Calculated properties

- Si-site P substitution at the coincidence interface joining Pnma NiSi(010) to two-layer graphene, 1 solute atom/1.13 nm², supercell matching 4:21 surface cells, rotation θ = 12.6°, ε(graphene) = 2.4%, 1%: rev-vdW-DF2 (remark: not checked against measurements; an idealized interface, with no sites tried inside the graphene) ΔE_seg for the lowest-energy segregation site, bulk NiSi substitutional reference (negative = attractive) -0.65 eV